Compound & Symmetry & System & Method & Remark & Result \\
\hline
amorphous Si3N4 surface with 4.3 NH2 nm⁻² and 4.3 NH nm⁻² & - & reaction [C2H3O2]* + Mo(NMe2)4 → NMe2* + [C2H3O2]Mo(NMe2)3 (Mo(NMe2)4 = tetrakis(dimethylamido)molybdenum) at a full inhibitor layer of acetic acid (bound by AcOH + NH2* → C2H3O2* + NH3; 4.3 per nm²), less one molecule per cell,, 1.16 nm² cell & optB88-vdW//r²SCAN+rVV10 & not checked against measurements; its edge-sharing tetrahedra may be unusually reactive; one patch of a glass that a learned potential made; the slab has a lower form & reaction energy (from the separated reactants to the adsorbed products) -1.43 eV; reaction energy (from the separated reactants to the separated products) -0.41 eV \\
neutral In–Sb bond hydrolysis in In(OH)2(H2O)–SbH2 (InSb cluster model) in water & - & 3 further explicit waters, in pure water, hydrolysis & LC-ωPBE-D3(BJ)/SMD//B3LYP-D4 & this method missed its lab check; includes the metal's uptake of water; the metal may hold too few waters & Gibbs energy of the reactant complex relative to the separated reactants (25 °C) -4.5 kJ/mol; Gibbs energy of the first transition state relative to the separated reactants (2 H transfers, 25 °C) 105.1 kJ/mol; Gibbs energy of the intermediate relative to the separated reactants (with the bond whole and no new group other than water on the metal, 25 °C) 50.9 kJ/mol; Gibbs energy of the product complex relative to the separated reactants (25 °C) 55.0 kJ/mol \\
orthorhombic divanadium phosphide & Pnma, orthorhombic & r2SCAN structure, axes b < a < c & HSE06 & - & mean Fermi velocity 4.39 ×10⁵ m/s \\
[NbO(OH)(H2O)4]2+ (solvent: water) & - & distorted octahedral, singlet & ωB97M-V/SMD//B3LYP-D4 with no outer waters & - & Wiberg bond order from Nb to oxo 2.00; Wiberg bond order from Nb to hydroxide 1.07; lowest Wiberg bond order from Nb to water 0.23; highest Wiberg bond order from Nb to water 0.43 \\
fluorinated monoclinic HfO2(-111) surface with 18.3 F atoms per nm² & - & one impact of a neutral 25 eV H atom, incident along the normal, aimed at a point 0.1 Å from the highest Hf atom, on a line that passes 0.54 Å from F 1.8 Å above the top and 0.10 Å from Hf at the top, slab at 0 K, depths below the host's highest atom, negative above it & r²SCAN molecular dynamics & one trajectory, not a mean & distance from the projectile to its nearest atom (at 0.1 fs) 2.81 Å; distance from the projectile to its nearest atom (at 1 fs) 2.20 Å; distance from the projectile to its nearest atom (at 2 fs) 1.60 Å; distance from the projectile to its nearest atom (at 2.9 fs) 1.03 Å; distance from the projectile to its nearest atom (at 3.9 fs) 0.64 Å; distance from the projectile to its nearest atom (at 4.9 fs) 1.01 Å \\
AlCp adsorbed on Al/Rh-terminated RhAl(110) & - & - & detailed balance with unit sticking on RPBE//rev-vdW-DF2 & the same calculation in rev-vdW-DF2 missed its lab check on binding energies & log10 of the desorption rate constant in s⁻¹ (200 °C) -8.5; log10 of the desorption rate constant in s⁻¹ (300 °C) -4.2; log10 of the desorption rate constant in s⁻¹ (400 °C) -1.2 \\
H/Si(110) (1 ML, one H on each top Si) & - & C atom (in C2H5; bonded to 3 H and C) of reacted C2H4 (turned into C2H5 (with H from the slab, on Si)), coverage 0.80 per nm² & PBEsol ΔSCF on r²SCAN+rVV10 geometries & not checked against measurements; other products may be lower & core-level C 1s binding-energy shift (relative to C bonded to 2 H and C in gaseous C2H4) -1.51 eV \\
CH2C(CH)N* → CH2CCH* + N* on the Al-terminated θ-CuAl2(001) surface & - & - & harmonic transition-state theory on r²SCAN+rVV10//rev-vdW-DF2 & the same calculation in rev-vdW-DF2 missed its lab check on barriers & log10 of the backward rate constant in s⁻¹ (300 °C, per site at unit coverages) -5.4 \\
SiF2Br + F channel of gas-phase SiF3Br dissociation & - & - & B2GP-PLYP-D3(BJ)//ωB97X-D3(BJ) & not checked against measurements & bond dissociation energy at 0 K 6.75 eV \\
reaction HI* + F* → HF* + I* on Ru(0001) precovered with 11.8 O per nm² & - & 1.02 nm² cell & harmonic transition-state theory on optB88-vdW//rev-vdW-DF2 & the same calculation in rev-vdW-DF2 missed its lab check on clean surfaces' barriers; the barrier may be too low, as DFT didn't follow the whole path; DFT didn't follow the whole path & log10 of the forward rate constant in s⁻¹ (200 °C, per site at unit coverages) 6.5; log10 of the forward rate constant in s⁻¹ (300 °C, per site at unit coverages) 7.6; log10 of the forward rate constant in s⁻¹ (400 °C, per site at unit coverages) 8.3; log10 of the backward rate constant in s⁻¹ (300 °C, per site at unit coverages) -2.7 \\
clean (100)-oriented TiN surface & - & reaction MoCp2H2 → MoH2(C5H5)* + C5H5* (MoCp2H2 = bis(cyclopentadienyl)dihydridomolybdenum) at a full inhibitor layer of butanethiol (bound by BuSH → C4H9S* + ½ H2; 5.6 per nm²), less one molecule per cell,, 1.78 nm² cell, gas at 10 Pa & transition-state theory on optB88-vdW//r²SCAN+rVV10 & not checked against measurements; from a constrained structure, not a true saddle; the final products' energy is unknown; the inhibitors move aside, over an unknown barrier; the reference layer relaxed to a lower form; with estimated vibrations & log10 of the net rate per site in s⁻¹, ignoring competing reactions (150 °C) -35.0; log10 of the net rate per site in s⁻¹, ignoring competing reactions (250 °C) -28.5; log10 of the net rate per site in s⁻¹, ignoring competing reactions (350 °C) -24.0 \\
hexagonal ScCuSi & P-62m, hexagonal & r2SCAN structure & PBEsol & - & product ρλ of resistivity and mean free path (constant mean free path, along a) 56.1 ×10⁻¹⁶ Ω m²; product ρλ of resistivity and mean free path (constant mean free path, along c) 26.9 ×10⁻¹⁶ Ω m²; product ρλ of resistivity and mean free path (constant mean free path, from the conductivity's mean over directions) 41.2 ×10⁻¹⁶ Ω m² \\
Ta/Cu(111) (single adatom) & - & unreacted with the surface & r²SCAN+rVV10 & this method missed its lab check & binding energy against the free atom (positive if bound) 4.08 eV \\
α-quartz silica & - & F-Sn pair (F_i–Sn_Si), charge 0, spin 1/2, about C1 symmetry, nucleus: Sn with 4 O at 1.90 to 2.07 Å and 1 F at 2.02 Å, part of the defect, 2.07 Å from the atom with the most spin & r²SCAN on HSE06 geometries & HSE06, which gave the structure, may spread the hole too far; the isotropic part lacks core polarization & isotropic ¹¹⁹Sn hyperfine coupling a 170 MHz; axial ¹¹⁹Sn hyperfine coupling b (A∥ = a + 2b) 8.89 MHz \\
O in place of one Ni atom 4.3 Å below the Al-terminated NiAl(100) surface & - & O relaxes off the site & BEEF-vdW on rescaled rev-vdW-DF2 geometries & the same calculation in rev-vdW-DF2 missed its lab check on pure metals; the clean slab may be magnetic & substitution energy (O taken from gaseous H2O minus H2, Ni returned to ferromagnetic solid Ni) 1.33 eV \\
AlN(10-10) surface terminated by one NH2 per top-layer Al and one H per top-layer N & - & reaction N-H* + AlMe2(OiPr) → N-AlMe(OiPr)* + CH4 (first ligand exchange), 0.93 nm² cell & transition-state theory on HSE06-D3(BJ)//r²SCAN+rVV10 & r2SCAN+rVV10 missed its lab check on barriers; a higher saddle may lie on the way; other bonds change too & log10 of the rate constant of crossing the barrier in s⁻¹ (from the adsorbed state, 100 °C) -2.8; log10 of the rate constant of crossing the barrier in s⁻¹ (from the adsorbed state, 200 °C) 0.4; log10 of the rate constant of crossing the barrier in s⁻¹ (from the adsorbed state, 300 °C) 2.4; log10 of the rate constant of crossing the barrier in s⁻¹ (from the adsorbed state, 400 °C) 3.9 \\
amorphous 1:1:2 indium-gallium-zinc oxide & - & O atom (bonded to 2 In and 2 Zn at 1.99 to 2.12 Å), defect-free, quenched sample 6 & LAK on r²SCAN geometries & such values missed their lab check; a learned potential made the glass & quadrupole coupling C_Q of ¹⁷O -1.04 MHz \\
monoclinic WAl4 & Cm, monoclinic & - & optB88-vdW//rev-vdW-DF2 & - & formation energy -0.17 eV per atom \\
Sc-doped wurtzite GaN with Sc on 12.5% of cation sites & - & stress-free, one quasi-random Ga42Sc6N48 cell, lowest unconstrained path found for polarization reversal in 48 formula units & r²SCAN+rVV10 & not checked against measurements & switching barrier 106.4 meV per formula unit \\
bare monoclinic WO3(001) substrate & - & ordered monolayer of the carboxylic acid C13H26O2 (R-COOH → RCOO* + H*, R = dodecyl, H* on a surface anion), 1.84 molecules per nm², 1 per cell & BEEF-vdW on rev-vdW-DF2 geometries & this kind of calculation missed its lab check; such changes were mostly too negative; protons moved, so the layer isn't quite the equation's product & change in work function on coating (the step in the vacuum level, with no band bending) -1.27 eV \\
a-Al2O3 (7.2 OH/nm²) & - & reaction [C4H4N]* + MoCl5 → Cl* + [C4H4N]MoCl4 at a full inhibitor layer of pyrrole (bound by pyrrole + OH* → C4H4N* + H2O; 2.7 per nm²), 1.11 nm² cell & HSE06-D3(BJ)//r²SCAN+rVV10 & not checked against measurements; from a constrained structure, not a true saddle; its electronic state is in doubt; one patch of a glass that a learned potential made; the slab has a lower form & transition-state energy (relative to the separated reactants) 0.43 eV; activation barrier (from the adsorbed state) 2.14 eV \\
hydroxylated anatase TiO2(001) (4.7 nm⁻² terminal OH) with 0.8 nm⁻² adsorbed HCl & - & 1.28 nm² cell & r²SCAN+rVV10 & a rebuilt layer, which a real surface needn't reach & mean Bader charge (added Cl bonded to 1 Ti) -0.69 e; mean Cl-Ti bond length (added Cl bonded to 1 Ti) 2.413 Å \\
OH⁻ + CO fragmentation channel in DEA to gaseous HOCO & - & parent molecule: hydroxyformyl radical & CCSD(T)//ωB97X-D3(BJ) & not checked against measurements & thermochemical threshold energy at 0 K -0.83 eV \\
amorphous 3:1:2 indium-gallium-zinc oxide & - & O atom (bonded to 3 In at 2.04 to 2.08 Å), defect-free, quenched sample 3 & LAK on r²SCAN geometries & such values missed their lab check; a learned potential made the glass & quadrupole coupling C_Q of ¹⁷O 3.63 MHz \\